Computed values

r2SCAN meta-GGA predicts that Zn at the Σ13 (431)[-111] symmetric tilt grain boundary in fcc Cu (one solute atom per 0.98 nm²) (remark: this method missed its lab check) has a segregation energy from a substitutional site in bulk Cu (negative if bound) (most stable site) of -0.19 eV.